Compound & Symmetry & Case & lab value & Functional & Remark & Result \\
\hline
orthorhombic Sb2Se3 & Pnma & - & formation enthalpy = -127.6 kJ/mol (orthorhombic, 298 K) & DFT (LDA) & - & formation energy per atom -0.27 eV per atom \\
ZnSiO3 ilmenite & - & -0.75% uniaxial strain along [1-100] & - & hybrid DFT (HSE06) & - & mean strain normal to the load axis 0.223 % \\
W3Si4 & No. 139 & +3.38% shear strain between [110] and [001] & - & PET-OMat-S (machine-learned potential) & - & softest optical mode frequency at q = 0 (negative if unstable) 116.1 cm-1 \\
YPd2Ge2 & I4/mmm & +0.5% uniaxial strain along [100] & - & hybrid DFT (HSE06) & - & softest optical mode frequency at q = 0 (negative if unstable) 79.02 cm-1 \\
CaMgC3 & No. 31 & - & - & DFT (PBEsol) & - & volume 14.4 Å³/atom \\
HfZr2Se6 & P-31m & - & - & HSE06+D3 & - & volume 25.8 Å³/atom \\
PbGe2Si5 & No. 8 & - & - & DFT (LDA) & without LO-TO splitting & highest-frequency Γ mode without LO–TO splitting 500 cm-1 \\
BeCd2ZnS4 & No. 160 & +1.2% uniaxial strain along [11-20] & - & DFT (PBEsol) & - & volume 20.6 Å³/atom \\
Cu2AlSi2 & No. 164 & - & - & optB86b-vdW & - & theoretical bandgap energy 0.00 eV \\
ZrAgZnIn & No. 35 & - & - & DFT (r2SCAN) & - & volume 18.8 Å³/atom \\
Ge3N2O3 & No. 63 & on the lattice of Ti3N2O3 & - & hybrid DFT (HSE06) & - & theoretical bandgap energy 2.61 eV \\
PtAu2 & No. 63 & - & - & hybrid DFT (HSE06) & doubtful: it includes the strain energy of another functional's geometry & formation energy per atom 0.04 eV per atom \\
Y3Sc2GaN6 & No. 123 & - & - & hybrid DFT (HSE06) & - & formation energy per atom -1.48 eV per atom \\
Hg4STe3 & No. 156 & - & - & WC & - & volume 32.6 Å³/atom \\
V3B4 & No. 71 & - & formation enthalpy = -486.6 kJ/mol (298 K) & WC & doubtful: it includes the strain energy of another functional's geometry & formation energy per atom -0.89 eV per atom \\
Cd3Zn3SeTe5 & No. 156 & - & - & Stillinger-Weber (force field) & - & softest optical mode frequency at q = 0 (negative if unstable) 27.26 cm-1 \\